indium(II) telluride (I4/mmm), at a (001) biaxial strain of +1% by GGA-PBE -> density of states within about 0.4 eV of the Fermi level 0.425 states/eV per atom